First-principles data

* C<sub>16</sub>H<sub>19</sub>I<sub>3</sub>N<sub>2</sub> (C2/m): r2SCAN+rVV10 calculated bandgap 1.24 eV